First-principles data

Within r2SCAN+rVV10 on rescaled r2SCAN geometries, nitrogen trapped by the aluminum vacancy in AlRh (space group Pm3̄m) (N coordinated by 4 Al and 1 Rh, one Rh displaced from its site onto the Al sublattice, vacancy formation energy included, N from NH₃ with H₂ as by-product, removed Al referenced to elemental Al) (remark: not checked against measurements) is found to have a solution energy without ZPE correction of 5.81 eV and an impurity solution energy after r2SCAN zero-point correction of 5.39 eV.

Within HSE06 on r2SCAN geometries, an added Al atom in a-Y₂O₃ (charge state +1, EF at midgap, averaged over the lowest-energy site of each cell) (remark: not checked against measurements; a learned potential made the glass; charge or spin leaves the guest in some cells; the glass settled further in some cells) is found to have a solution energy (atomic Al reference) of -4.60 eV.

Within DD-PBE0 on r2SCAN geometries, Cu dissolved interstitially in a-SiCN:H with 39% H (charge state -1, EF at midgap, averaged over the lowest-energy site of each cell) (remark: not checked against measurements; the glass is a bond-switching model) is found to have a solution energy (atomic Cu reference) of -1.15 eV.

Within r2SCAN+rVV10 on rescaled r2SCAN geometries, interstitial F in TiAl (space group P4/mmm) (most stable site, F next to 1 Al and 4 Ti, F taken from HF with release of H2) (remark: not checked against measurements; run without spin, though r2SCAN would give the crystal moments) is found to have a solution energy without ZPE correction of 0.67 eV and an impurity solution energy after r2SCAN zero-point correction of 0.62 eV.

Within RPBE on r2SCAN geometries, interstitial Ni in TiTaN2 (space group I41/amd) (an ordered alloy) (remark: not checked against measurements) is found to have a solution energy of Ni relative to bulk Ni of 5.62 eV.

An interstitial Mo atom in AlTiN₂ (space group I4₁/amd) (ordered alloy) was studied in r²SCAN (remark: not checked against measurements; it pushes an atom of Al off its site), where its solution energy of Mo relative to bulk Mo equals 9.95 eV.

an extra Mg atom in hydrogenated amorphous silicon carbonitride (SiCN:H) with 39% H (charge +1, Fermi level at mid-gap, mean over cells' lowest sites) was studied in HSE06 on r2SCAN geometries (remark: not checked against measurements; the glass is a bond-switching model; charge or spin leaves the guest in some cells; the glass settled further in some cells), where its solution energy (atomic Mg reference) equals -0.29 eV.

One He atom in Al₃O₃N (amorphous) (lowest-energy solute site in one amorphous cell, centred 2.26 Å from the nearest atom of the solute-free host, minimum solute–host separation r(He–O) = 2.33 Å) was studied in rev-vdW-DF2 on r2SCAN+rVV10 geometries (remark: not checked against measurements; a learned potential made the glass), where its incorporation energy E_inc (free-gas reference, negative means bound) equals 0.51 eV.

Within RPBE on rescaled r2SCAN geometries, fluorine trapped by the carbon vacancy in TaC (space group Fm3̄m) (F coordinated by 6 Ta and 12 C, vacancy formation energy included, F referenced to F₂ gas and removed C to elemental C) (remark: not checked against measurements) is found to have a solution energy without ZPE correction of -1.08 eV and an impurity solution energy after r2SCAN zero-point correction of -1.08 eV.

Within r2SCAN on r2SCAN+rVV10 geometries, one H2O molecule in SiO₂ glass of ordinary density modelled by the bond-switching method (lowest-energy solute site in one amorphous cell, centred 2.62 Å from the nearest atom of the solute-free host, minimum solute–host separation r(H–O) = 2.00 Å) (remark: not checked against measurements; the glass is a bond-switching model) is found to have an incorporation energy E_inc (free-gas reference, negative means bound) of -0.35 eV.

Within optB86b-vdW on r2SCAN geometries, substitutional Co on the Ti site in TiRu (space group Pm3̄m) (remark: not checked against measurements) is found to have a solution energy of Co relative to bulk Co and bulk Ti of 2.14 eV.

Within PBEsol on r2SCAN geometries, an extra Pb atom in amorphous Si3N4 (charge +1, Fermi level at mid-gap, mean over cells' lowest sites) (remark: not checked against measurements; a learned potential made the glass; charge or spin leaves the guest in some cells; the guest binds to a flaw of the glass in some cells; this method may prefer other sites) is found to have a solution energy relative to bulk Pb of 2.41 eV and a solution energy (atomic Pb reference) of -0.94 eV.